{"formula": "PrRu2B2", "sg": "No. 70", "xc": "r2SCAN", "D_calc [g/cm^3]": 8.11, "energy relative to the most stable decomposition products [meV atom⁻¹]": -72, "total density of states (TDOS) at EF [per eV per atom]": 0.40}
{"formula": "RbCuO2", "sg": "No. 63", "xc": "r2SCAN+rVV10", "D_calc [g/cm^3]": 3.98, "cohesive energy Ec [eV/atom]": 3.82}
{"formula": "Ge2MoN4", "sg": "No. 160", "xc": "r2SCAN", "D_calc [g/cm^3]": 6.08, "energy relative to the most stable decomposition products [meV atom⁻¹]": -49, "cohesive energy Ec [eV/atom]": 4.99}
{"formula": "GaPaSe4", "sg": "No. 125", "xc": "r2SCAN", "D_calc [g/cm^3]": 6.41, "energy relative to the most stable decomposition products [meV atom⁻¹]": 56, "cohesive energy Ec [eV/atom]": 4.33}
{"formula": "ScGe", "sg": "No. 62", "xc": "r2SCAN", "D_calc [g/cm^3]": 5.13, "energy relative to the most stable decomposition products [meV atom⁻¹]": 13, "cohesive energy Ec [eV/atom]": 4.84, "total density of states (TDOS) at EF [per eV per atom]": 0.42}
{"formula": "Pa2Ni9P", "sg": "R3m", "xc": "r2SCAN", "D_calc [g/cm^3]": 10.91, "energy relative to the most stable decomposition products [meV atom⁻¹]": 47, "cohesive energy Ec [eV/atom]": 5.29, "total density of states (TDOS) at EF [per eV per atom]": 0.70}
{"formula": "RbZr4N5", "sg": "No. 166", "xc": "r2SCAN+rVV10", "D_calc [g/cm^3]": 6.36, "cohesive energy Ec [eV/atom]": 6.62, "total density of states (TDOS) at EF [per eV per atom]": 0.171}
{"formula": "CrZr31O15N33", "sg": "No. 1", "xc": "r2SCAN", "D_calc [g/cm^3]": 5.72}
{"formula": "LiCuMg2Te3", "sg": "No. 63", "xc": "r2SCAN", "D_calc [g/cm^3]": 3.98, "energy relative to the most stable decomposition products [meV atom⁻¹]": 76, "cohesive energy Ec [eV/atom]": 3.05}
{"formula": "Fe8BeBAs4", "sg": "No. 97", "xc": "r2SCAN", "D_calc [g/cm^3]": 7.30, "energy relative to the most stable decomposition products [meV atom⁻¹]": 38, "cohesive energy Ec [eV/atom]": 4.30, "total density of states (TDOS) at EF [per eV per atom]": 0.55}
{"formula": "BaLaCuO2(BO3)", "sg": "No. 100", "xc": "r2SCAN", "D_calc [g/cm^3]": 6.12, "energy relative to the most stable decomposition products [meV atom⁻¹]": -16, "cohesive energy Ec [eV/atom]": 6.09}
{"formula": "NbFeSn", "sg": "No. 216", "xc": "r2SCAN", "D_calc [g/cm^3]": 8.08, "energy relative to the most stable decomposition products [meV atom⁻¹]": 85, "cohesive energy Ec [eV/atom]": 4.79, "total density of states (TDOS) at EF [per eV per atom]": 0.35}
{"formula": "HgZn2BeTe4", "sg": "No. 115", "xc": "r2SCAN+rVV10", "D_calc [g/cm^3]": 6.28, "energy relative to the most stable decomposition products [meV atom⁻¹]": 31, "cohesive energy Ec [eV/atom]": 2.64}
{"formula": "CaNiSi", "sg": "No. 14", "xc": "r2SCAN", "D_calc [g/cm^3]": 3.82, "energy relative to the most stable decomposition products [meV atom⁻¹]": -5, "cohesive energy Ec [eV/atom]": 4.39, "total density of states (TDOS) at EF [per eV per atom]": 0.29}
{"formula": "AlTe3", "sg": "P-3m1", "xc": "r2SCAN+D4", "D_calc [g/cm^3]": 5.20, "energy relative to the most stable decomposition products [meV atom⁻¹]": 143}
{"formula": "Mg6BeB14O26F4", "sg": "No. 196", "xc": "r2SCAN", "D_calc [g/cm^3]": 2.96, "cohesive energy Ec [eV/atom]": 6.30}